Calculated properties

Task: estimate the ensemble Monte Carlo (on r2SCAN's valleys corrected by HSE06) result for tetragonal SnIn2ZnP4 [I-42m].
Answer: transient electron drift velocity averaged over the initial 50 nm at 100 kV/cm 4.02 10⁷ cm/s and electron drift velocity at 100 kV/cm 0.94 10⁷ cm/s

Q: What does ensemble Monte Carlo (on r2SCAN's valleys corrected by HSE06) give for tetragonal ordered GaSb0.5As0.5 [I-42d]?
A: The transient electron drift velocity averaged over the initial 50 nm at 100 kV/cm is 5.71 10⁷ cm/s and the electron drift velocity at 100 kV/cm is 0.59 10⁷ cm/s.

Task: estimate the ensemble Monte Carlo (on r2SCAN's valleys corrected by HSE06) result for α′-gallium sesquisulfide [Cc].
Answer: transient electron drift velocity averaged over the initial 50 nm at 100 kV/cm 1.61 10⁷ cm/s and electron drift velocity at 100 kV/cm 1.31 10⁷ cm/s

Q: What does ensemble Monte Carlo (on r2SCAN's valleys corrected by HSE06, with an input set by hand) give for kesterite-type copper magnesium tin selenide (bands: hse06, direction: fastest, kelvin: 300, field: 100, length: 50, height: 0.7) (remark: with an input chosen by hand)?
A: The transient electron drift velocity averaged over the initial 50 nm at 100 kV/cm is 3.44 10⁷ cm/s and the Monte Carlo electron mobility along the field is 2000 cm²/(V s).